Computed values

In$_{6}$Ni$_{4}$Rb [#187] was studied in r²SCAN, where its ρ$_{calc}$ equals 7.735 g/cc, its average nearest-neighbor distance equals 2.695 Å, its a equals 7.596 Å, its length of lattice vector c equals 4.336 Å and its mean radius of the first coordination shell around the nickel site equals 2.694 Å.